Calculations on an H atom (of a hydroxyl; nearest O at 0.969 and 2.37 Å; its O has In at 2.14 Å (which has 6 O), In at 2.34 Å (6 O), In at 2.43 Å (5 O)) at interstitial H (charge +1; as a hydroxyl; nearest metals In at 2.5 Å, In at 2.8 Å, In at 2.9 Å, In at 3.1 Å and In at 3.1 Å) in amorphous In-Ga-Zn oxide (In:Ga:Zn = 3:1:1) with DFT-r2SCAN (remark: such values missed their lab check, which had only other elements; a learned potential made the glass) yield a quadrupolar coupling C_Q(²H) of 0.291 MHz and an EFG asymmetry parameter η of 0.04.